{"compound": "amorphous InGaZnO4 (cooled at 3 K/ps)", "system": "Ga atom (with a share of the trapped electrons; neighbours O at 1.84, 1.89 and 1.99 Å; nearest metal In at 2.81 Å; 1.64 Å from the defect) at an O vacancy (charge 0; the missing O was bonded to 2 In and 1 Ga; nearest metals Ga at 1.6 Å, In at 1.8 Å, In at 2.4 Å, Ga at 3.3 Å and Zn at 3.4 Å)", "method": "LAK on r2SCAN geometries", "remark": "such values missed their lab check; a learned potential made the glass", "⁷¹Ga quadrupolar coupling constant C_Q [MHz]": 18.7, "EFG tensor asymmetry": 0.65}
{"compound": "HfO2(-111) (monoclinic, hydroxylated, 2.3 terminal OH nm⁻² + 2.3 bridging OH nm⁻²)", "system": "C atom (bonded to H and 3 F) of intact adsorbed CHF3, 0.76 nm⁻² coverage", "method": "r2SCAN on r2SCAN+rVV10 geometries", "remark": "less sure, as electrons probably drifted into a level that the hole pulls down", "final-state partial charge on C from Bader analysis, including the charge of the core hole [e]": 0.87, "Bader electrons gained by the adsorbate upon core-hole creation (overestimates the charge transfer)": 0.13}
{"compound": "α-quartz silicon dioxide", "space_group": "P3221", "system": "As_O, net magnetization 1 μB (q = +2), 0 μB (q = +1), metastable geometry for q = +1", "method": "r²SCAN", "remark": "it has rearranged away from the named sites; a lower electronic state was found; a lower state was found; such values missed their lab check", "FWHM at 0 K of the luminescence from electron capture by a centre of charge +2 [eV]": 0.59, "0 K emission peak width (FWHM) for capture of a VBM hole by the +1 charge state [eV]": 0.58}
{"compound": "an extra Si atom in amorphous Cu50Ta50", "system": "relaxed from the largest voids, mean over sites", "method": "RPBE on r2SCAN geometries", "remark": "not checked against measurements; a learned potential made the glass; other atoms move most in some hops", "solution energy at the saddle point of the lowest-barrier hop, relative to bulk Si [eV]": 0.17}
{"compound": "single interstitial K atom in a-Nb2O5", "system": "total charge +1, E_F halfway between the band edges, sample mean over cells with the metal at each cell's lowest-energy site", "method": "HSE06 on r2SCAN geometries", "remark": "not checked against measurements; a learned potential made the glass", "solution energy relative to a free K atom [eV]": -4.49}
{"compound": "Ru", "space_group": "P63/mmc", "system": "Zn on Ru's site at the I1 stacking fault on (0001)", "method": "r²SCAN", "remark": "this method missed its lab check; the reference site may not be converged", "change in fault energy per 1% of sites, estimated for a dilute random solid solution [mJ/m²]": -15.2}
{"compound": "*MoOF3 → *MoF3 + *O over Mo(110)", "method": "rev-vdW-DF2", "remark": "this method puts whole depositions too far uphill", "ΔE of reaction with adsorbates at infinite separation [eV]": -0.43}
{"compound": "reaction TiBr4(g) + 1/2 Si2Cl6(g) + 7/2 H2(g) → TiSi(s) + 4 HBr(g) + 3 HCl(g)", "method": "r2SCAN+rVV10//rev-vdW-DF2", "remark": "this method missed its lab check, putting depositions too far uphill", "electronic energy change of the reaction, ΔE [eV]": 5.79, "Δ_rG at 200 °C, p_i = 1 bar for every gas [eV]": 4.33, "Δ_rG at 300 °C, p_i = 1 bar for every gas [eV]": 4.04, "Δ_rG at 400 °C, p_i = 1 bar for every gas [eV]": 3.76}
{"compound": "monoclinic ZrO2", "space_group": "P21/c", "system": "interstitial N, charge +2, spin 1/2, about C1 symmetry", "method": "r2SCAN on HSE06 geometries", "summed spin population Σρ(N) [electrons]": 0.65, "summed spin population Σρ(O) [electrons]": 0.33, "summed spin population Σρ(Zr) [electrons]": 0.02}
{"compound": "amorphous In-Ga-Zn-O (In:Ga:Zn = 1:2:1)", "system": "Ga atom (neighbours O at 1.88, 1.88, 1.92, 2.07 and 2.21 Å; nearest metal In at 3.17 Å; 2.52 Å from the defect) at interstitial H (charge 0; as H on metal; nearest metals Zn at 1.7 Å, Ga at 2.5 Å, Ga at 2.8 Å, Ga at 2.9 Å and In at 2.9 Å)", "method": "LAK on r2SCAN geometries", "remark": "a learned potential made the glass; this form is never the stable one in HSE06", "l = 0 component of the spin population in the atom's PAW augmentation sphere [electrons]": -0.002, "p-projected spin density integrated over the atomic PAW sphere [electrons]": -0.002, "atomic d spin population ρ_d within the PAW radius [electrons]": 0.000}
{"compound": "silicon", "system": "O_i", "method": "r2SCAN with HSE06 band edges", "remark": "a further charge may be stable; a lower state may be missing", "only stable charge state [e]": 0.00}
{"compound": "perovskite SrTiO3:Hf (1 Hf_Ti per 4 f.u.)", "system": "P1 phase, (111) thin film with -2% in-plane biaxial strain, axes a_pc ≤ b_pc ≤ c_pc", "method": "LDA", "remark": "not checked against measurements; for one orientation of the dopants; the cell is polar, so this may be a frozen ferroelectric's response; omits the quantum motion that keeps real SrTiO3 non-polar; includes local shifts around the defects", "formal-charge ionic polarization [μC/cm2]": 5.0}
{"compound": "single gas-phase pair of neutral Be and Ti atoms", "system": "zero of energy at infinitely separated atoms, lowest electronic state obtained", "method": "scalar-relativistic Hartree-Fock", "remark": "not checked against measurements", "pair potential V(r) at r = 0.3 Å [eV]": 881.2, "pair potential V(r) at r = 0.35 Å [eV]": 607.3, "pair potential V(r) at r = 0.4 Å [eV]": 434.2, "pair potential V(r) at r = 0.45 Å [eV]": 321.3, "pair potential V(r) at r = 0.5 Å [eV]": 245.0, "pair potential V(r) at r = 0.6 Å [eV]": 150.5}